First-principles data

O diffusion along the Σ5 (001) twist grain boundary in fcc Rh
functional: RPBE
remark: the same calculation in r2SCAN missed its lab check
energy penalty for substitutional occupancy by O relative to its most stable state there: 0.25 eV
relative stability of the O interstitial (energy above the lowest-energy O state there): 0.00 eV

O grain-boundary diffusion in the (10-13)[1-210] symmetric tilt GB of HCP Ru
functional: RPBE
remark: the same calculation in r2SCAN missed its lab check
energy penalty for substitutional occupancy by O relative to its most stable state there: 0.31 eV
relative stability of the O interstitial (energy above the lowest-energy O state there): 0.00 eV